Simulation summary

Calculations on oxygen vacancy in amorphous In–Ga–Zn–O (In:Ga:Zn = 5:1:3) (mean over sites) with DD-PBE0 (remark: a learned potential made the glass; not checked against measurements; leaves out sites that trap nothing, so probably too deep for the whole film; some of its traps are shallow in r2SCAN, and may ionise in a larger cell) yield a transition level below conduction band (+2/0) of -0.06 eV, a transition level below conduction band (+2/0, after any downhill hop at each charge) of -0.30 eV and a transition level below conduction band (+2/0, with both charges kept at one site) of 0.10 eV.

Calculations on one CH4 molecule in amorphous SiO2 with one OH group to six Si (modelled as Si36O75H6) (at one cell's bottleneck, in a ring of 10 Si and 10 O atoms, centred 0.72 Å from the nearest atom of the undisturbed glass, closest contact H to H 1.77 Å, at the transition state) with r2SCAN+rVV10 (remark: the glass is a bond-switching model) yield a harmonic wavenumber of the guest with the glass held still (13th highest mode) of 290 cm-1 and a harmonic wavenumber of the guest with the glass held still (14th highest mode) of 240 cm-1.

With detailed balance with unit sticking on optB88-vdW//rev-vdW-DF2, we obtain for C2H6/HfSi(210) (Si termination, lattice parameters b < c < a) (remark: the same calculation in rev-vdW-DF2 missed its lab check on binding energies) a log10 of the desorption rate constant in s⁻¹ (200 °C) of 10.6, a log10 of the desorption rate constant in s⁻¹ (300 °C) of 11.2 and a log10 of the desorption rate constant in s⁻¹ (400 °C) of 11.7.

Calculations on the gas-phase dissociative ionization e⁻ + SiMe(CF3) → Si(CF3) + CH3⁺ + 2 e⁻ with CCSD(T)//ωB97X-D3(BJ) (remark: not checked against measurements) yield a thermochemical threshold energy at 0 K of 13.07 eV.

With B3LYP-D4/C-PCM, we obtain for the intermediate in the aqueous cleavage of the Ti-N bond of Ti(OH)3-NH2 (a cluster model of the oxidised surface of a nitride of Ti) by HO2⁻ (keeping its O-O bond) (3 further explicit waters, etchant at 1 mol/L, a path on which the metal first binds the new group; at this point: with the bond whole and a new group other than water on the metal) a Ti-N distance (bond to the leaving group) of 2.236 Å.

Calculations on an interstitial bromine atom in nickel monoaluminide (NiAl) (Pm-3m) (under 1 bar each of HBr and H2, if no compound forms) with r2SCAN+rVV10 on rescaled r2SCAN geometries (remark: not checked against measurements; the small cell strains the interstitial, raising its energy) yield a log10 of the solubility in Br atoms per host atom (100 °C) of -116.4, a log10 of the solubility in Br atoms per host atom (400 °C) of -66.6 and a log10 of the solubility in Br atoms per host atom (800 °C) of -43.5.

Calculations on intact adsorbed GaEt3 on a-Si3N4 with 4.3 NH2/nm² and 4.3 NH/nm² (coverage 0.86 per nm²) with r2SCAN on r2SCAN+rVV10 geometries (remark: one small patch, and a learned potential made the glass; the surface is metastable, as it has a lower form) yield a shift of the vacuum level by the adsorbate (relative to the adsorbate-free surface) of 0.79 eV.

Calculations on the gas-phase dissociative ionization e⁻ + RhS → Rh + S⁺ + 2 e⁻ with r2SCAN-D4//ωB97X-D3(BJ) (remark: not checked against measurements; a ground state's spin is unsure; an atom's spin-orbit lowering may be too small) yield a thermochemical threshold energy at 0 K of 14.18 eV.